Computed values

1. Ti3SiC (Cmcm): r2SCAN mean Ti Bader volume 10.5 Å3, mean Si Bader volume 22.8 Å3, mean C Bader volume 13.3 Å3
2. HgLiCsF4 (P2_1/m): r2SCAN mean Cs Bader volume 34.7 Å3, mean Li Bader volume 2.8 Å3, mean Hg Bader volume 17.9 Å3, mean F Bader volume 15.6 Å3